Calculated properties

Calculations on indium(II) sulfide (InS) (space group C2/m) with rSCAN yield an effective mass of electrons of 0.27 m0. In experiments on InS (orthorhombic, Pnnm), the electron mass is 0.4 m_e.
Calculations on CdMnTe2 (space group Cm) (+3% uniaxial deformation along [100]) with PBE yield an effective mass of electrons of 0.14 m0.
Calculations on ordered Ga0.5Al0.5N (space group P3m1) (+2% uniaxial deformation along [0001]) with PBE+D3(BJ) yield an effective mass of electrons of 0.24 m0.
With PBEsol, we obtain for ordered Sn0.1Si0.9 (space group I-4) (remark: doubtful) an effective mass of electrons of 0.26 m0.
With PBE, we obtain for a sheet of Hf2TiS5Se an effective mass of electrons of 0.54 m0.
With PBE, we obtain for InAl3O6 (space group R-3) an effective mass of electrons of 0.38 m0.
Calculations on AlGa5Sb6 (space group P3m1) (under an applied pressure of 1.5 GPa) with PBE yield an effective mass of electrons of 0.02 m0.
With PBEsol+D3(BJ), we obtain for AlGaInP3 (space group Imm2) (remark: doubtful) an effective mass of electrons of 0.36 m0.